DFT results

Task: estimate the r2SCAN result for a cubic rubidium hexafluorogermanate(551) slab (Fm-3m).
Answer: surface energy σ 0.2 J/m^2

Task: estimate the r2SCAN result for a Zr4Sr3BaO12(100) slab (Pm).
Answer: surface energy σ 1.3 J/m^2

Task: estimate the r2SCAN result for an InTl2(010) slab (Cmmm).
Answer: surface energy σ 0.3 J/m^2

Q: What does r2SCAN give for a Zr8Mg(001) slab (I4/mmm)?
A: The surface energy σ is 1.5 J/m^2.

Task: estimate the r2SCAN result for a CdMg5S6(10-10) slab (P31m).
Answer: surface energy σ 0.6 J/m^2

Task: estimate the r2SCAN+U result for a double perovskite MoNiBa2O6(111) slab (Fm-3m).
Answer: surface energy σ 1.0 J/m^2

Q: What does r2SCAN give for a Rb4Cs2O(107) slab (I4/mmm)?
A: The surface energy σ is 0.1 J/m^2.

Task: estimate the r2SCAN+rVV10 result for the (321) surface plane of CdAs2 (cadmium diarsenide) (I4_122).
Answer: surface energy σ 0.7 J/m^2

Task: estimate the r2SCAN result for the (0001) surface of Mn3TeO6 (R-3).
Answer: surface energy σ 0.7 J/m^2

Q: What does r2SCAN+rVV10 give for an Al3RuNd2(20-21) slab (P6_3/mmc)?
A: The surface energy σ is 1.6 J/m^2.

Task: estimate the r2SCAN result for an InAg6(10-10) slab (R-3).
Answer: surface energy σ 0.8 J/m^2

Task: estimate the r2SCAN result for an AlFe5Mn2(0001) slab (R-3m).
Answer: surface energy σ 2.3 J/m^2

Q: What does r2SCAN give for a C5N4(11-20) slab (R3c)?
A: The surface energy σ is 0.1 J/m^2.

Q: What does r2SCAN give for the (110) surface of Sr2AlNbO6 (Fm-3m)?
A: The surface energy σ is 1.5 J/m^2.

Task: estimate the PBEsol result for a WGeAs(20-1) slab (C2/m).
Answer: surface energy σ 1.4 J/m^2

Task: estimate the r2SCAN result for a ZrRh2Si(112) slab (Cmcm).
Answer: surface energy σ 2.0 J/m^2